We ran r2SCAN shifted to the HSE06 gap on Ca4PNSe (Cmcm) and found that its RI (long-wavelength limit) is 2.45, its electronic dielectric constant is 6.02, its optical constant n at 589 nm is 2.73, its long-wavelength Δn is 0.054, its 589 nm birefringence is 0.154 and its direct absorption edge (α = 1 μm⁻¹) is 2.05 eV. When CePd2P2 (I4/mmm) is calculated with DFT-r2SCAN, the density of states at the Fermi level is 0.33 per eV per atom. When Zr3RhAu2Zn3 (P-62m) is calculated with DFT-r2SCAN, the average interband contribution to Im(ε) in the 800–2500 nm range is 37. When YRuRhSi2 (I-4m2) is calculated with DFT-r2SCAN, the K_0 is 164 GPa. We ran r2SCAN+U on Na2MnFe2(PO4)3 (C2/c) and found that its oxygen 2p occupation number per atom is 5.1 and its occupied O 2p band center relative to the valence band maximum is -4.58 eV. We ran DFT-r2SCAN on ThCo9Si2 (I4_1/amd) and found that its Co–Co nearest-neighbor distance is 2.34 Å, its NN Co–Si separation is 2.36 Å and its NN Th–Co separation is 3.05 Å. When GdCuOSe (P4/nmm) is calculated with r2SCAN shifted to the HSE06 gap, the RI (long-wavelength limit) is 2.63, the electronic dielectric constant is 6.90, the optical constant n at 589 nm is 2.83, the long-wavelength Δn is 0.083, the 589 nm birefringence is 0.133 and the direct absorption edge (α = 1 μm⁻¹) is 2.50 eV. We ran DFT-r2SCAN on ThNiIn (P-62m) and found that its mean Bader effective charge Q_B of Th is 1.46 e, its mean Bader effective charge Q_B of Ni is -1.07 e and its mean Bader effective charge Q_B of In is -0.39 e. When SrV2F12 (P-4m2) is calculated with DFT-HSE06, the calculated direct gap E_g^dir is 4.89 eV and the calculated E_gap with SO coupling is 4.82 eV. We ran r2SCAN+rVV10 on Rb6AtCl5 (C2/m) and found that its convex hull distance ΔE_hull is 26 meV/atom, its ρ is 3.30 g cm⁻³ and its formation enthalpy with spin-orbit coupling is -2.108 eV per atom. When the 189Os Mössbauer parameters of Ac5Os2O12 (C2/m) is calculated with DFT-r2SCAN, the Os isomer shift relative to a ¹⁸⁹Ir source is 0.56 mm/s. When SrPd5 (P6/mmm) is calculated with DFT-r2SCAN, the average volume of strontium atoms by Bader partitioning is 17.8 Å^3 and the average volume of palladium atoms by Bader partitioning is 18.7 Å^3.